NbC (columbium carbide) (Fm$\bar{3}$m), interstitial B atom (B$_\text{i}$), P_B$_2$H$_6$ = P_H$_2$ = 1 bar, solid solution only, compounds not considered | DFT (r2SCAN) (remark: not checked against measurements; the defect's cell may have distorted, which slightly raises its energy) | log10 of the boron solubility (atoms per host atom) at 100 °C: -37.6 | log10 of the boron solubility (atoms per host atom) at 400 °C: -18.4 | log10 of the boron solubility (atoms per host atom) at 800 °C: -9.3
hydrolysis of the Ta–O bond in the Ta$_2$O$_5$ cluster model TaO(OH)$_2$-OTaO(OH)$_2$ by H2O in aqueous solution, hydrolysis in pure H₂O, 4 explicit waters in addition to the reactants | r²SCAN-D4/SMD//B3LYP-D4 (remark: this method missed its lab check; includes the metal's uptake of water; the metal may hold too few waters; forms with a further bridge, which can be much lower, were left out) | Gibbs energy change ΔG for forming the prereaction complex from the separated reactants at 25 °C: -105.1 kJ/mol | transition-state Gibbs energy with respect to the separated reactants (Ta–O scission, 25 °C): -40.8 kJ/mol | Gibbs free energy change from the separated reactants to the product complex at 25 °C: -68.8 kJ/mol
otherwise H-covered Si(110), band of the Ge-C stretch of CH3 bonded to Ge (one mode per cell) at the reacting site before the step CH3* + H* → CH4(g) (at two bonded surface atoms (Ge-CH3 and Ge-H)), 1.3 nm² cell | r²SCAN+rVV10 | average length of the bonds undergoing the stretching vibration: 1.981 Å | bond-parallel Cartesian force constant k$_∥$ between the two bonded atoms: 10.9 eV/Å²
antipolar orthorhombic (Pbca) HfO2 with N on 1.56% of the anion sites and F on 1.56% of the anion sites, no external stress, supercell composition Hf$_{32}$O$_{62}$NF | HSE06 on r²SCAN+rVV10 geometries (remark: not checked against measurements) | total energy difference with respect to the polar Pca2_1 polymorph: -11.8 meV per formula unit
hydroxylated w-ZnO(0001) with a bridging OH coverage of 5.6 nm⁻², surface Zn atom (bonded to 4 O; 1.2 Å below the adsorbate-free surface's top heavy atom; one of 2 alike) beside the adsorbed product of the step O-H* + In(acac)3 → O-In(acac)2* + Hacac, adsorbate coverage of 0.92 per nm² | r²SCAN ΔSCF on r²SCAN+rVV10 geometries (remark: its lab check passed, but had no case like this; the slab has an unscreened polarization field; the product may have lower forms) | ΔBE_final(Zn 2p3/2) vs. substrate peak: 0.11 eV
Mo (Im-3m), cleavage through a sheet of V on Mo sites in the (100) plane, 2.52 V per nm² or 1 per 4 primitive cells of the plane, neutral cell, cut between atomic planes 1.58 Å apart | r²SCAN+rVV10 on r²SCAN geometries (remark: the same calculation in r2SCAN missed its lab check; r2SCAN probably overstates the clean faces' magnetism) | change in relaxed work of separation per V atom (bulk-to-surface segregation energy, negative if embrittling): -0.01 eV | relative change in relaxed W$_{sep}$ vs. the pure crystal: -0.1 %
aqueous conversion of [Sc(SO4)(OH)(H2O)5] (pentagonal bipyramidal, singlet, ligand bound by 1 sulfuryl O) to [Sc(SO4)(OH)(H2O)3] (octahedral, singlet, ligand bound by 2 sulfuryl O), balanced by liquid water; ligand, in any protonation state: sulfate | ωB97M-V/SMD//B3LYP-D4 with no outer waters (remark: not checked against measurements) | standard ΔG at 25 °C: -10.4 kJ/mol
bare ruthenium (0001) substrate, band of the symmetric W-C stretch of C bonded to O and W (one mode per cell) at the reacting site before the step W(CO)5* → W(CO)4* + CO* (earlier: W(CO)6 dissociates at its bond to CO), cell area 1.0 nm² | DFT (PBEsol) (remark: not checked against measurements) | infrared intensity per cell for polarization perpendicular to the surface: 4.6 km/mol
a-InGaO (In:Ga = 2:1), O atom (neighbours Ga at 2.07 Å (which has 6 O), In at 2.11 Å (6 O), In at 2.14 Å (6 O), In at 2.42 Å (7 O); 3.67 Å from the defect) at an O vacancy (charge +2; the missing O was bonded to 2 In and 2 Ga; nearest metals In at 1.8 Å, Ga at 2.1 Å, In at 2.2 Å, Ga at 2.6 Å and Ga at 3.4 Å) | LAK on r²SCAN geometries (remark: such values missed their lab check; a learned potential made the glass; includes a lasting rearrangement of the glass) | oxygen-17 quadrupolar coupling C_Q: -1.72 MHz | electric field gradient asymmetry parameter: 0.68
OH-terminated α-cristobalite SiO$_2$(101) with 4.9 single Si-OH groups per nm², band of the Hf-O stretch of OH bonded to Hf (one mode per cell) at the reacting site after the step Hf-O-H* + ZnEt2 → Hf-O-ZnEt* + C2H6 (earlier: HfCl4 binds at O-H and loses Cl as HCl, then H2O replaces the grafted group's Cl with OH, releasing HCl (three times)), cell area 1.6 nm² | rev-vdW-DF2 (remark: such values missed their lab check in r2SCAN+rVV10; the product may have lower forms; less sure, as it couples to atoms that were held) | harmonic vibrational frequency: 602 cm^-1
a shorted capacitor of polar (Pca21) Hf0.5Zr0.5O2 (111) between Pt(111) electrodes, 6 cation planes thick, ordered alloy, fcc Pt strained to fit the film, abrupt single-domain model, polarization counted from cubic fluorite, with 1/2 O removed and 1/2 N added for each outermost cation at its top interface, polarized toward the top interface | RPBE on r²SCAN+rVV10 geometries (remark: the same calculation in HSE06 missed its lab check; an electrode reconstructed) | conduction-band offset from the electrode Fermi level (P away from the interface): 2.14 eV | electron Schottky barrier height with polarization pointing toward the interface: 1.97 eV | hole barrier height for polarization directed away from the interface: 2.00 eV | E$_F$ − E$_V$ at the interface that the polarisation points towards: 2.17 eV
gas-phase protolysis Pt(MeCp)(CH3)3 + H2O2 → Pt(MeCp)(CH3)2(OOH) + CH4 | ωB97X-D3(BJ) | ΔS of reaction at 1 bar and 298 K: -30.4 J/(mol K)